4H-silicon carbide, nearest-neighbor Mg_Si–C_i pair, 4H polytype, charge -1, spin 1/2, on the quasi-cubic site of Si, about Cs symmetry, nucleus: C with 3 Si at 1.82 Å and 1 Mg at 2.05 Å, 2.95 Å from the atom with the most spin, mean of 2 alike by HSE06 → ¹³C hyperfine tensor eigenvalue with the smallest absolute value 6.47 MHz, principal ¹³C hyperfine coupling constant of intermediate magnitude 6.68 MHz, ¹³C hyperfine principal value Azz (largest in magnitude) 10.6 MHz, core spin-polarisation contribution to the ¹³C Fermi contact term -0.85 MHz
diamond (carbon), nearest-neighbor Be_C–Mg_C pair, charge +1, spin 1/2, about Cs symmetry, nucleus: C with 3 C at 1.48 to 1.52 Å and 1 Mg at 2.02 Å, with the most spin, mean of 2 alike by HSE06 → ¹³C hyperfine tensor eigenvalue with the smallest absolute value 31.7 MHz, principal ¹³C hyperfine coupling constant of intermediate magnitude 32.1 MHz, ¹³C hyperfine principal value Azz (largest in magnitude) 178 MHz, core spin-polarisation contribution to the ¹³C Fermi contact term -56.6 MHz
h-boron nitride, nearest-neighbor C_B–N_B pair, at the measured lattice, charge 0, spin 1/2, about C1 symmetry, nucleus: C with 3 N at 1.28 to 1.42 Å, part of the defect, 2.89 Å from the atom with the most spin by HSE06 → ¹³C hyperfine tensor eigenvalue with the smallest absolute value 0.10 MHz, principal ¹³C hyperfine coupling constant of intermediate magnitude 1.69 MHz, ¹³C hyperfine principal value Azz (largest in magnitude) 11.7 MHz, core spin-polarisation contribution to the ¹³C Fermi contact term -4.38 MHz